[r2SCAN] V3Cr2Rh intermetallic (P4/mmm): Vzz(Cr) = 1.49 ×10²¹ V/m², quadrupole asymmetry parameter for chromium = 0.00, Cr quadrupolar coupling magnitude = 5.39 MHz, highest Cr NQR frequency = 2.70 MHz, Vzz(Rh) = -3.96 ×10²¹ V/m², quadrupole asymmetry parameter for rhodium = 0.00
[r2SCAN+rVV10] tribarium diantimonide (Ba3Sb2) (I-42d): electron effective mass in the ab plane = 1.0 m0, conduction-band effective mass along c = 0.30 m0